According to HSE06 (partly with r2SCAN force constants) + T-matrix and Boltzmann transport, a Mg interstitial (Mgᵢ) in ZnInGaO₄ [#160] (ordered host, 1×10²⁰ defects per cm³ in charge state +2, excluding free-carrier scattering) (remark: the same calculation in r2SCAN missed its lab check on dopants that give free carriers; the defect's scattering is probably a little low; the real, disordered material conducts heat much less well) has a mean phonon-defect scattering rate (0.5 THz) of 0.028 ns⁻¹, a mean phonon-defect scattering rate (1 THz) of 0.46 ns⁻¹, a mean phonon-defect scattering rate (1.5 THz) of 3.1 ns⁻¹ and a mean phonon-defect scattering rate (2 THz) of 9.4 ns⁻¹.